DD-PBE0 on HSE06 geometries gives a complex of a tungsten-for-indium substitution and a missing indium atom in bixbyite In2O3 (charge +1, spin 1/2, on the In site with 6 O at a mean 2.18 Å and the In site with 6 O at a mean 2.19 Å, about C1 symmetry, nucleus: In with 6 O at 2.15 to 2.20 Å, 4.51 Å from the atom with the most spin) (remark: this charge is never the stable one) a ¹¹⁵In nuclear quadrupole coupling constant of 145 MHz and a Voronoi spin population of the atom of 0.000 electrons.